Calculated properties

a-InGaZnO4 at a low density of 5.53 g/cm³, Zn atom (bonded to 5 O; to 4 O without the defect; 2.90 Å from the defect) at interstitial H (charge +1; as a hydroxyl; nearest metals Zn at 2.3 Å, Ga at 2.4 Å, Zn at 2.8 Å, Zn at 2.9 Å and Zn at 3.1 Å) by DFT (r2SCAN) (remark: such values missed their lab check; a learned potential made the glass) → C_Q (e²qQ/h) of ⁶⁷Zn 19.8 MHz, EFG tensor asymmetry 0.46